Within HISS, interstitial O in amorphous InGaZnO4 of low density (5.53 g/cm³) (at a site where it rests at charge 0 as a peroxide ion, with O bonded to In at 2.29 Å, In at 2.29 Å, and O bonded to In at 2.12 Å, In at 2.22 Å, In at 2.31 Å) (remark: a learned potential made the glass; not checked against measurements, and a related check on crystals missed; a single hole may be bound too weakly; one site in one model) is found to have an E_CBM - E(0/-) of 1.50 eV, an E_CBM - E(-/2-) of 1.86 eV, an E(0/-) - E_VBM of 1.80 eV and an E(-/2-) - E_VBM of 1.43 eV.